Computed values

Within the RPA on formation and cohesion (on PBEsol's orbitals), NaCa2In (space group Fm-3m) (remark: from fcc In) is found to have an E_f (RPA) of -0.25 eV atom⁻¹.
Within hybrid DFT (HSE06), alpha-sodium metaaluminate is found to have a theoretical minimum direct band gap of 6.86 eV.
Mn₂Fe₈C (space group Pmma, orthorhombic) was studied in DFT (r2SCAN), where its maximum on-site magnetic moment equals 3.00 μ_B, its magnetization equals 2.45 T, its modulus of the electron spin polarization P(EF) equals 50 % and its energetic preference for ferromagnetism over the lowest-lying alternative ordering equals 9.5 meV per magnetic atom.
EuZnH₄ (space group P2₁/m, monoclinic) was studied in DFT (r2SCAN), where its magnetic moment per atom equals 1.2 μB per atom.
Within DFT (r2SCAN), YSc₄N₅ (space group I4/mmm, tetragonal) is found to have a cell volume per atom of 12 Å³/atom.
Within r2SCAN+rVV10, K₄MnO₃I₂ (space group C2/m, monoclinic) is found to have a maximum on-site magnetic moment of 2.40 μ_B, a magnetization of 0.00 T and an energetic preference for ferromagnetism over the lowest-lying alternative ordering of -162 meV per magnetic atom.
AgCrF₆ (space group R3̄, rhombohedral) was studied in r2SCAN+U, where its magnetic moment per atom equals 0.1 μB per atom.
CaAu₃ (space group Pm3̄m, cubic) was studied in DFT (PBE), where its heat of formation equals -0.5 eV atom⁻¹.
Within DFT (PBE), Y₂PdPt₅ (space group P4/mmm, tetragonal) is found to have a cell volume per atom of 18 Å³/atom.
In the lab, Te2SO7 (Pmn21) shows a density of 4.61 g/cm³ (calculated from X-ray cell). Within DFT (r2SCAN), Te₂SO₇ (space group Pmn2₁, orthorhombic) is found to have a density of 4.63 g/cm³, a signed distance to the hull of all other phases (positive above) of 32 meV atom⁻¹ and a crystal binding energy relative to isolated atoms of 3.92 eV atom⁻¹.
Ca₂HgSb₂ (space group Cmc2₁, orthorhombic) was studied in hybrid DFT (HSE06), where its theoretical band gap Eg equals 0.7 eV.
NaGeOsO₅ (space group C2/c, monoclinic) was studied in r2SCAN+rVV10, where its cell volume per atom equals 12 Å³/atom.
KLaRu₂O₆ (space group R32, rhombohedral) was studied in DFT (r2SCAN), where its maximum on-site magnetic moment equals 1.10 μ_B, its magnetization equals 0.39 T, its modulus of the electron spin polarization P(EF) equals 100 % and its energetic preference for ferromagnetism over the lowest-lying alternative ordering equals 60.1 meV per magnetic atom.
AuIrF₇ (space group C2/c, monoclinic) was studied in DFT (PBE), where its density equals 4.31 g/cm³, its signed distance to the hull of all other phases (positive above) equals 33 meV atom⁻¹, its crystal binding energy relative to isolated atoms equals 3.34 eV atom⁻¹ and its total DOS at the Fermi energy equals 0.62 per eV per atom.
Within r2SCAN+U, Li₃Ni₄Al₃O₁₀ (space group Pm, monoclinic) is found to have a maximum on-site magnetic moment of 1.66 μ_B, a magnetization of 0.00 T and an energetic preference for ferromagnetism over the lowest-lying alternative ordering of -113 meV per magnetic atom.
Ag2ZrF8 (space group C2/m) was studied in DFT (r2SCAN), where its heat of formation equals -2.5 eV atom⁻¹.